DFT results

Crystal  Space group  System  Method  Remark  Electron effective mass [m0]
LiCuSiS3  P1  2 + 2 superlattice  r2SCAN  doubtful  0.38
ordered Mg0.5Zn0.5S  P3m1  2/2 superlattice  HISS  -  0.24
tetragonal barium peroxide  -  -  HSE06  -  0.56
TiSnS4  P-4m2  2/2 superlattice  LDA  doubtful: the gap is so narrow that the bands may be inverted  0.41